Crystal; Space group; Case; Method; Result
Ba2SbCl; Pnma; gap: HSE06, wavelength: 589, thickness: 500; r2SCAN+rVV10 with independent particles and HSE06's gap; IPA optical dielectric constant 6.63
ordered Hf0.5Zr0.5Os2; P-3m1; -; r²SCAN; E_form -0.43 eV atom⁻¹
Ac2ThO4Br2; P-3m1; -; r2SCAN+rVV10; B0 45 GPa
AgBSe2; I-42d; -; PBE; total magnetic moment per atom 0.00 μB/atom
Co3F8; P2; -; r2SCAN+U; total magnetic moment per atom 0.00 μB/atom
AgCoF6; P-1; -; r2SCAN+U; E_form -1.64 eV atom⁻¹
RbTiMo2O8; P-3m1; -; r²SCAN; average volume per atom 17.6 Å^3/atom
Hg3O2Br; P-1; -; the learned potential PET-MAD, at its own relaxed structure and not DFT's; "V0 (MLIP-relaxed structure) 21.60 Å^3/atom; MLFF-predicted E_form after MLFF relaxation -0.377 eV atom⁻¹; MLIP energy above competing phases (MLIP-relaxed structures) 66 meV/atom"
Mn2SiSe4; Pnma; -; r²SCAN; average volume per atom 22.9 Å^3/atom
Na6Be2O5; P-1; -; PBE; total magnetic moment per atom 0.00 μB/atom
S3O4Cl4; P1; -; rev-vdW-DF2; total magnetic moment per atom 0.00 μB/atom
LuMn2B2; I4/mmm; -; PBE; total magnetic moment per atom 0.00 μB/atom
KNiCoTe2; I-4m2; double counting: fixed, kelvin: 600; PBEsol+DMFT at 600 K with a fixed double counting; proportion of states on the magnetic ions at the poorer edge of the DMFT band gap, defined as 0 if the gap is absent or set by a broad band 0.0 %
W; Im-3m; -; r²SCAN; E_form 0.00 eV atom⁻¹
Li4Mn3O8; F222; -; r2SCAN+U; E_form -2.06 eV atom⁻¹
La2Rh; Pnma; -; PBE; total magnetic moment per atom 0.00 μB/atom